First-principles data

Q: What does r2SCAN give for an O atom (bonded to 2 In and 1 Ga; 3.11 Å from the defect) at an O vacancy (charge +2; the missing O was bonded to 2 In and 1 Zn; nearest metals In at 2.2 Å, Ga at 2.4 Å, Zn at 2.7 Å, Ga at 3.0 Å and In at 3.0 Å) in InGaZnO4 with an amorphous structure (remark: not checked against measurements; a learned potential made the glass; without the cell's charged background, about 0.2 eV higher per unit of positive charge; with the core hole its sign may differ)?
A: The O 1s binding energy shift without final-state effects, relative to the O average in the defect-free film is 0.38 eV and the initial-state O 1s core-level binding energy shift relative to the same atom in the defect-free structure is 0.13 eV.